When the reaction Mo((CH3)3CN)2N* → Mo((CH3)3CN)N* + (CH3)3CN* on Mo/N-terminated β-Mo2N(001) is calculated with harmonic transition-state theory on rev-vdW-DF2 (remark: this method missed its lab check on barriers; the program warned about an electronic state; the saddle has no imaginary mode on a rigid slab), the log10(k$_{1}$/s⁻¹), forward step, T = 200 °C is 3.4, the log10(k$_{1}$/s⁻¹), forward step, T = 300 °C is 5.0, the log10(k$_{1}$/s⁻¹), forward step, T = 400 °C is 6.1 and the log₁₀(k_−1/s⁻¹), reverse step, per site with θ = 1 for each reacting adsorbate, T = 300 °C is 5.9. We ran harmonic transition-state theory on optB88-vdW//rev-vdW-DF2 on the reaction CO* → C* + O* on Si-terminated tetragonal WSi2(112) (remark: the same calculation in rev-vdW-DF2 missed its lab check on barriers; the surface itself rearranges) and found that its log10(k$_{1}$/s⁻¹), forward step, T = 200 °C is 3.4, its log10(k$_{1}$/s⁻¹), forward step, T = 300 °C is 4.9, its log10(k$_{1}$/s⁻¹), forward step, T = 400 °C is 5.9, its log₁₀(k_−1/s⁻¹), reverse step, per site with θ = 1 for each reacting adsorbate, T = 300 °C is -1.1 and its log10 of the probability of reaction per surface impingement from the gas at 300 °C is -4.4. We ran harmonic transition-state theory on optB88-vdW//rev-vdW-DF2 on the reaction NHN* → N2* + H* on Mo(110) (remark: the same calculation in rev-vdW-DF2 missed its lab check on barriers) and found that its log10(k$_{1}$/s⁻¹), forward step, T = 200 °C is 2.1, its log10(k$_{1}$/s⁻¹), forward step, T = 300 °C is 4.0, its log10(k$_{1}$/s⁻¹), forward step, T = 400 °C is 5.4 and its log₁₀(k_−1/s⁻¹), reverse step, per site with θ = 1 for each reacting adsorbate, T = 300 °C is -0.3. When the reaction SiFN(CH3)2* → N(CH3)2* + SiF* on Si-terminated NbSi2(10-12) is calculated with harmonic transition-state theory on RPBE//rev-vdW-DF2 (remark: the barrier may be too low, as DFT didn't follow the whole path), the log10(k$_{1}$/s⁻¹), forward step, T = 200 °C is 10.5, the log10(k$_{1}$/s⁻¹), forward step, T = 300 °C is 11.0, the log10(k$_{1}$/s⁻¹), forward step, T = 400 °C is 11.4 and the log₁₀(k_−1/s⁻¹), reverse step, per site with θ = 1 for each reacting adsorbate, T = 300 °C is 7.5. When the reaction Al(N(CH3)2)(Me-amd)* → Al(Me-amd)* + N(CH3)2* on Al-terminated θ-CuAl2(001) (Me-amd: N,N'-dimethylacetamidinate) is calculated with harmonic transition-state theory on rev-vdW-DF2 (remark: this method missed its lab check on barriers), the log10(k$_{1}$/s⁻¹), forward step, T = 200 °C is 6.0, the log10(k$_{1}$/s⁻¹), forward step, T = 300 °C is 7.3, the log10(k$_{1}$/s⁻¹), forward step, T = 400 °C is 8.2 and the log₁₀(k_−1/s⁻¹), reverse step, per site with θ = 1 for each reacting adsorbate, T = 300 °C is 7.6. When the dissociation of adsorbed CH$_{2}$CH(CH$_{2}$)O into adsorbed CH$_{2}$CH(CH)O and H on Ir(111) is calculated with harmonic transition-state theory on rev-vdW-DF2 (remark: this method missed its lab check on barriers), the log10(k$_{1}$/s⁻¹), forward step, T = 200 °C is 5.5, the log10(k$_{1}$/s⁻¹), forward step, T = 300 °C is 6.8, the log10(k$_{1}$/s⁻¹), forward step, T = 400 °C is 7.8 and the log₁₀(k_−1/s⁻¹), reverse step, per site with θ = 1 for each reacting adsorbate, T = 300 °C is 9.4. When the step in which adsorbed MoCl$_{5}$ and adsorbed SiI$_{3}$ react to give adsorbed MoCl$_{4}$ and adsorbed SiClI$_{3}$ on Si-terminated tetragonal MoSi$_{2}$(112) is calculated with harmonic transition-state theory on RPBE//rev-vdW-DF2 (remark: close to its periodic image, so may depend on the cell's size; a much lower path may exist; only an estimate, as no saddle converged; further bonds break past the saddle), the log10(k$_{f}$/s⁻¹) at 200 °C, per site at unit coverages is -7.5, the log10(k$_{f}$/s⁻¹) at 300 °C, per site at unit coverages is -4.1 and the log10(k$_{f}$/s⁻¹) at 400 °C, per site at unit coverages is -1.8. When the reaction [CH3][N]1[Si]2[N]([CH3])[C]12[CH3]* → cyclo[C(CH3)N(CH3)SiN(CH3)]* on Ru(10-11) is calculated with harmonic transition-state theory on rev-vdW-DF2 (remark: this method missed its lab check on barriers; a bond is so stretched that an adsorbate may be little more than its pieces; the barrier may be far too high, as the path may not begin at the reactant's lowest pose; further bonds break past the saddle), the log10(k$_{1}$/s⁻¹), forward step, T = 200 °C is 7.4, the log10(k$_{1}$/s⁻¹), forward step, T = 300 °C is 8.4 and the log10(k$_{1}$/s⁻¹), forward step, T = 400 °C is 9.2. When the reaction Hf(N(CH3)2)2(NH2)* → Hf(N(CH3)2)(NH2)* + N(CH3)2* on Hf/N-terminated HfN(100) is calculated with harmonic transition-state theory on rev-vdW-DF2 (remark: this method missed its lab check on barriers; the program warned about an electronic state), the log10(k$_{1}$/s⁻¹), forward step, T = 200 °C is 4.8, the log10(k$_{1}$/s⁻¹), forward step, T = 300 °C is 6.3, the log10(k$_{1}$/s⁻¹), forward step, T = 400 °C is 7.3 and the log₁₀(k_−1/s⁻¹), reverse step, per site with θ = 1 for each reacting adsorbate, T = 300 °C is 5.6. We ran harmonic transition-state theory on RPBE//rev-vdW-DF2 on the reaction MoH2(Cp)* → MoH(Cp)* + H* on Si-terminated Mo3Si(110) and found that its log10(k$_{1}$/s⁻¹), forward step, T = 200 °C is 11.7, its log10(k$_{1}$/s⁻¹), forward step, T = 300 °C is 11.9, its log10(k$_{1}$/s⁻¹), forward step, T = 400 °C is 12.1 and its log₁₀(k_−1/s⁻¹), reverse step, per site with θ = 1 for each reacting adsorbate, T = 300 °C is 11.9. We ran harmonic transition-state theory on r2SCAN+rVV10//rev-vdW-DF2 on the loss of one H atom from adsorbed SiHN(CH$_{3}$)$_{2}$ to the Ni/Si-terminated NiSi(111) surface, leaving SiN(CH$_{3}$)$_{2}$* and H* (remark: the same calculation in rev-vdW-DF2 missed its lab check on barriers) and found that its log10(k$_{1}$/s⁻¹), forward step, T = 200 °C is 7.1, its log10(k$_{1}$/s⁻¹), forward step, T = 300 °C is 8.2, its log10(k$_{1}$/s⁻¹), forward step, T = 400 °C is 9.0 and its log₁₀(k_−1/s⁻¹), reverse step, per site with θ = 1 for each reacting adsorbate, T = 300 °C is 3.8. We ran harmonic transition-state theory on RPBE//rev-vdW-DF2 on the reaction Ti(cyclo[CCHCHCHCH])(N(CH3)2)3* → Ti(N(CH3)2)3* + cyclo[CCHCHCHCH]* on Al-terminated γ-TiAl(110) (remark: may include the slab's own magnetism; a lower path, on which other bonds change too, may exist; the barrier may be too low, as DFT didn't follow the whole path) and found that its log10(k$_{1}$/s⁻¹), forward step, T = 200 °C is 4.8, its log10(k$_{1}$/s⁻¹), forward step, T = 300 °C is 6.0, its log10(k$_{1}$/s⁻¹), forward step, T = 400 °C is 6.9 and its log₁₀(k_−1/s⁻¹), reverse step, per site with θ = 1 for each reacting adsorbate, T = 300 °C is 3.6. We ran harmonic transition-state theory on RPBE//rev-vdW-DF2 on cyclo[CH(CH$_{2}$CH$_{3}$)CH$_{2}$CH$_{2}$CH$_{2}$CH$_{2}$]* → cyclo[C(CH$_{2}$CH$_{3}$)CH$_{2}$CH$_{2}$CH$_{2}$CH$_{2}$]* + H* on δ-Ni$_{2}$Si(100) with Ni termination, lattice axes ordered b < a < c (remark: the reactant is unbound in this method, so this means little) and found that its log10(k$_{1}$/s⁻¹), forward step, T = 200 °C is 0.0, its log10(k$_{1}$/s⁻¹), forward step, T = 300 °C is 2.1 and its log10(k$_{1}$/s⁻¹), forward step, T = 400 °C is 3.6. When the reaction Ti(N(CH3)2)3(Cp)* → Ti(N(CH3)2)2(Cp)* + N(CH3)2* on Si-terminated C49-TiSi2(021) (axes a < c < b) is calculated with harmonic transition-state theory on optB88-vdW//rev-vdW-DF2 (remark: the same calculation in rev-vdW-DF2 missed its lab check on barriers), the log10(k$_{1}$/s⁻¹), forward step, T = 200 °C is 2.9, the log10(k$_{1}$/s⁻¹), forward step, T = 300 °C is 4.2, the log10(k$_{1}$/s⁻¹), forward step, T = 400 °C is 5.2, the log₁₀(k_−1/s⁻¹), reverse step, per site with θ = 1 for each reacting adsorbate, T = 300 °C is -5.9 and the log10 of the probability of reaction per surface impingement from the gas at 300 °C is -5.5. When the reaction of adsorbed SiI with adsorbed H to give adsorbed HI and adsorbed Si on the (100) surface of CoSi terminated by both Co and Si is calculated with harmonic transition-state theory on RPBE//rev-vdW-DF2 (remark: the saddle is mainly another motion than the bond's breaking), the log10(k$_{f}$/s⁻¹) at 200 °C, per site at unit coverages is 1.3, the log10(k$_{f}$/s⁻¹) at 300 °C, per site at unit coverages is 3.4, the log10(k$_{f}$/s⁻¹) at 400 °C, per site at unit coverages is 4.9 and the log₁₀(k_−1/s⁻¹), reverse step, per site with θ = 1 for each reacting adsorbate, T = 300 °C is 12.5. When the reaction AlH(Me-amd)* → AlH* + Me-amd* on Rh(111) (Me-amd: N,N'-dimethylacetamidinate) is calculated with harmonic transition-state theory on optB88-vdW//rev-vdW-DF2 (remark: the same calculation in rev-vdW-DF2 missed its lab check on barriers; DFT didn't follow the whole path), the log10(k$_{1}$/s⁻¹), forward step, T = 200 °C is 2.7, the log10(k$_{1}$/s⁻¹), forward step, T = 300 °C is 4.1, the log10(k$_{1}$/s⁻¹), forward step, T = 400 °C is 5.1 and the log₁₀(k_−1/s⁻¹), reverse step, per site with θ = 1 for each reacting adsorbate, T = 300 °C is 11.6. We ran harmonic transition-state theory on optB88-vdW//rev-vdW-DF2 on the reaction Si$_{3}$H$_{8}$* + Cl* → SiH$_{3}$SiH$_{2}$SiH$_{2}$* + HCl* on Si-terminated TaSi$_{2}$(10$\bar{1}$2) (remark: the same calculation in rev-vdW-DF2 missed its lab check on barriers; only an estimate, as no saddle converged) and found that its log10(k$_{f}$/s⁻¹) at 200 °C, per site at unit coverages is 5.6, its log10(k$_{f}$/s⁻¹) at 300 °C, per site at unit coverages is 6.7, its log10(k$_{f}$/s⁻¹) at 400 °C, per site at unit coverages is 7.4 and its log₁₀(k_−1/s⁻¹), reverse step, per site with θ = 1 for each reacting adsorbate, T = 300 °C is 10.9. When Al(CH$_{3}$CH(CH$_{2}$)CH$_{3}$)3Cl* → Al(CH$_{3}$CH(CH$_{2}$)CH$_{3}$)3* + Cl* on the Al-terminated Al$_{3}$Ti(110) surface is calculated with harmonic transition-state theory on RPBE//rev-vdW-DF2 (remark: only an estimate, as no saddle converged), the log10(k$_{1}$/s⁻¹), forward step, T = 200 °C is 9.0, the log10(k$_{1}$/s⁻¹), forward step, T = 300 °C is 9.7, the log10(k$_{1}$/s⁻¹), forward step, T = 400 °C is 10.3 and the log₁₀(k_−1/s⁻¹), reverse step, per site with θ = 1 for each reacting adsorbate, T = 300 °C is 13.0. When the reaction SiH2I2* → SiH2I* + I* on Si-terminated PtSi(011) (axes b < a < c) precovered with 3.8 CH2CHCH2 per nm² (1.58 nm² cell) is calculated with harmonic transition-state theory on optB88-vdW//rev-vdW-DF2 (remark: the same calculation in rev-vdW-DF2 missed its lab check on clean surfaces' barriers; the barrier may be too high, as the path starts above the reactants' lowest state), the log10(k$_{1}$/s⁻¹), forward step, T = 200 °C is 3.9, the log10(k$_{1}$/s⁻¹), forward step, T = 300 °C is 5.4, the log10(k$_{1}$/s⁻¹), forward step, T = 400 °C is 6.5, the log₁₀(k_−1/s⁻¹), reverse step, per site with θ = 1 for each reacting adsorbate, T = 300 °C is -3.2 and the base-10 logarithm of the reaction probability per incident gas molecule at 300 °C, if not blocked by the layer is -5.6. When the reaction Zr(N(CH3)2)2* + H* → Zr(N(CH3)2)* + HN(CH3)2* on Si-terminated ZrSi2(021) (axes c < a < b) is calculated with harmonic transition-state theory on RPBE//rev-vdW-DF2 (remark: the saddle is only one stage's, and another may be higher; DFT didn't follow the whole path), the log10(k$_{f}$/s⁻¹) at 200 °C, per site at unit coverages is 2.6, the log10(k$_{f}$/s⁻¹) at 300 °C, per site at unit coverages is 4.5, the log10(k$_{f}$/s⁻¹) at 400 °C, per site at unit coverages is 5.9 and the log₁₀(k_−1/s⁻¹), reverse step, per site with θ = 1 for each reacting adsorbate, T = 300 °C is 6.6. We ran harmonic transition-state theory on RPBE//rev-vdW-DF2 on the splitting of surface-bound SiH$_{3}$N(C(CH$_{3}$)(NCH$_{3}$))(CH$_{3}$) into surface-bound SiH$_{2}$N(C(CH$_{3}$)(NCH$_{3}$))(CH$_{3}$) and one hydrogen adatom on the (111) face of copper (remark: it probably has a faster way to split; the reactant is unbound in this method, so this means little) and found that its log10(k$_{1}$/s⁻¹), forward step, T = 200 °C is 13.0, its log10(k$_{1}$/s⁻¹), forward step, T = 300 °C is 13.1 and its log10(k$_{1}$/s⁻¹), forward step, T = 400 °C is 13.1. When the reaction Ir(CH$_{2}$CHCH)(CO)$_{3}$* → Ir(CO)$_{3}$* + CH$_{2}$CHCH* on Si-terminated IrSi(011) (axes b < a < c) is calculated with harmonic transition-state theory on RPBE//rev-vdW-DF2 (remark: a lower path, on which other bonds change too, may exist), the log10(k$_{1}$/s⁻¹), forward step, T = 200 °C is 2.2, the log10(k$_{1}$/s⁻¹), forward step, T = 300 °C is 3.8, the log10(k$_{1}$/s⁻¹), forward step, T = 400 °C is 5.0 and the log₁₀(k_−1/s⁻¹), reverse step, per site with θ = 1 for each reacting adsorbate, T = 300 °C is -6.4. We ran harmonic transition-state theory on RPBE//rev-vdW-DF2 on the reaction SiI2N(C(CH3)(NCH3))(CH3)* → SiIN(C(CH3)(NCH3))(CH3)* + I* on Sc/Si-terminated ScSi(010) (axes c < a < b) (remark: the program warned about an electronic state; the saddle is mainly another motion than the bond's breaking) and found that its log10(k$_{1}$/s⁻¹), forward step, T = 200 °C is 11.9, its log10(k$_{1}$/s⁻¹), forward step, T = 300 °C is 12.1, its log10(k$_{1}$/s⁻¹), forward step, T = 400 °C is 12.1 and its log₁₀(k_−1/s⁻¹), reverse step, per site with θ = 1 for each reacting adsorbate, T = 300 °C is -6.1. We ran harmonic transition-state theory on r2SCAN+rVV10//rev-vdW-DF2 on isomerization of cyclic C(CC)CCHCHCH(ads) to CCHCHCHCCC(ads) over Al/Ni-terminated NiAl (110) (remark: the same calculation in rev-vdW-DF2 missed its lab check on barriers) and found that its log10(k$_{1}$/s⁻¹), forward step, T = 200 °C is -2.0, its log10(k$_{1}$/s⁻¹), forward step, T = 300 °C is 0.7, its log10(k$_{1}$/s⁻¹), forward step, T = 400 °C is 2.6 and its decadic logarithm of the backward rate coefficient in s⁻¹ at 300 °C is 5.3.